Cr₃Si(111) contact on ZrS₂(0001) by r2SCAN+rVV10 with HSE06 band edges (remark: this method failed a lab check: a barrier's change between two metals on one substrate) -> Ec − EF at the interface 0.239 eV, EF − Ev at the interface 1.43 eV
Fm-3m TaC(100) on Fd-3m Si(100) by r2SCAN+rVV10 with HSE06 band edges (remark: this method failed a lab check: a barrier's change between two metals on one substrate) -> Ec − EF at the interface 0.770 eV, EF − Ev at the interface 0.346 eV
NbTe₂(10-1) contact on Y₃TaO₇(010), coincidence cell 2 by r2SCAN+rVV10 with HSE06 band edges (remark: this method failed a lab check: a barrier's change between two metals on one substrate) -> Ec − EF at the interface 2.14 eV, EF − Ev at the interface 2.93 eV
VH₂(111) contact on TiO₂(101) [I4₁/amd] by r2SCAN+rVV10 with HSE06 band edges (remark: this method failed a lab check: a barrier's change between two metals on one substrate) -> Ec − EF at the interface 0.237 eV, EF − Ev at the interface 3.36 eV
TiIr₃(100) contact on Ca₄Al₆O₁₃(100) by r2SCAN+rVV10 with HSE06 band edges (remark: this method failed a lab check: a barrier's change between two metals on one substrate) -> Ec − EF at the interface 1.30 eV, EF − Ev at the interface 4.30 eV
ThTe(110) contact on K₂S₃(010) by r2SCAN+rVV10 with HSE06 band edges (remark: this method failed a lab check: a barrier's change between two metals on one substrate) -> Ec − EF at the interface 0.578 eV, EF − Ev at the interface 1.79 eV
ThN(100) contact on cubic ZnS(100), coincidence cell 2 by r2SCAN+rVV10 with HSE06 band edges (remark: this method failed a lab check: a barrier's change between two metals on one substrate) -> Ec − EF at the interface 0.822 eV, EF − Ev at the interface 2.58 eV
hexagonal C(0001) contact on BaS(100) by r2SCAN+rVV10 with HSE06 band edges (remark: this method failed a lab check: a barrier's change between two metals on one substrate) -> Ec − EF at the interface 2.52 eV, EF − Ev at the interface 0.548 eV